At the PET-OMat-S (machine-learned potential) level, Sc3FeN (Pm-3m, #221) shows a lowest optical phonon at the zone centre (negative if imaginary) of -55.85 cm⁻¹.

At the GGA-PBEsol level, Ca4N2HBr (R-3m, #166) shows a lowest optical phonon at the zone centre (negative if imaginary) of 67.83 cm⁻¹.